formula  space group  method  remark  magnetic moment per atom [μB/atom]
Ge₆Nb₅Ti₅  Cm  DFT-r2SCAN  -  0.0
cotunnite-type barium chlorobromide  -  r2SCAN+rVV10  -  0.0
beta-strontium monoaluminate  P6₃22  DFT-r2SCAN  -  0.0
Tl2BeCl4  Pnma  DFT-r2SCAN  -  0.0
Na₂PdCl₄ (disodium tetrachloropalladate)  P2₁/c  r2SCAN+rVV10  -  0.0
Ce2N2Te  C2/m  r2SCAN+rVV10  -  0.0
I₄N₃PSr₈  R3̄m  DFT-r2SCAN  -  0.0
Cs2TaVO6  P21  DFT-r2SCAN  -  0.0
B₃IrS₃  R3m  DFT-r2SCAN  -  0.0
AgCaO₉P₃  P1̄  DFT-r2SCAN  -  0.0
ILiO₆Sr₂  C2/m  DFT-r2SCAN  -  0.0
Ir₃Pa  Pm3̄m  DFT-PBE  -  0.0
CsCl-type AlIr  -  r2SCAN+rVV10  -  0.0
CeOs₂Si₂  I4/mmm  DFT-r2SCAN  -  0.2
F₅Pb₂Rb  I4/mcm  DFT-r2SCAN  -  0.0
ThCo2GeAs  I4mm  DFT-r2SCAN  the magnetic order is undecided  0.4
GeAs  I4mm  DFT-r2SCAN  -  0.0
ILu₂Os₂  P6̄m2  DFT-r2SCAN  -  0.0
N₂TeTh₂  P3̄m1  r2SCAN+rVV10  -  0.0
Nb₂Se  P4/nmm  optB86b-vdW  -  0.0
Cl₂O₇Ta₂Y₂  C2/m  DFT-r2SCAN  -  0.0
Li₄O₆Os  C2/m  r2SCAN+rVV10  -  0.0
BaCdF₆Zn  Cmc2₁  DFT-r2SCAN  -  0.0
CsIRb  R3m  vdW-DF-cx  -  0.0
V4GaGe2Si  I4/mcm  DFT-r2SCAN  -  0.0
Ge₄Mo₃Si₂  I4/mmm  DFT-r2SCAN  -  0.0
BrLuTe  P2₁/m  r2SCAN+D4  -  0.0
N₃PZn₂  Cmc2₁  DFT-r2SCAN  -  0.0
Lu3Zr4Pd8  I4/mmm  DFT-r2SCAN  -  0.0
Ga₂S₂Te  I4₁md  DFT-r2SCAN  -  0.0
Ag₂GeNi₃  P3̄  r2SCAN+rVV10  the magnetic order is undecided  0.0
YUAsTe2  Cmcm  DFT-r2SCAN  -  0.0